DFT results

1. intermetallic Fe<sub>2</sub>Co<sub>5</sub> (C2/m, No. 12), (31-1) face: r2SCAN work function 4.85 eV
2. Cd<sub>8</sub>HgMg<sub>7</sub>Se<sub>12</sub>Te<sub>4</sub> (P1, No. 1): HSEsol magnetic moment 0.00 μB per atom
3. intermetallic V<sub>3</sub>MoRu<sub>2</sub> (Cmmm, No. 65): r2SCAN bulk modulus 262 GPa
4. AlAsO<sub>3</sub> (R-3, No. 148): r²SCAN+D4 magnetic moment 0.00 μB per atom
5. Sc2FeIr5B2 (P4/mbm), (211) surface: r2SCAN surface energy 2.46 J/m²
6. intermetallic LuCo<sub>4</sub>In (F-43m, No. 216): r2SCAN density 10.13 g/cm³, energy above competing phases 39 meV/atom, cohesive energy 4.42 eV/atom, states at Fermi level 1.15 per eV per atom
7. LaPt2Si2 (P4/nmm), (112) surface: r²SCAN+rVV10 surface energy 1.52 J/m²
8. TaRu2 (P-3m1): r2SCAN density 14.13 g/cm³, energy above competing phases 151 meV/atom, cohesive energy 7.06 eV/atom, states at Fermi level 0.89 per eV per atom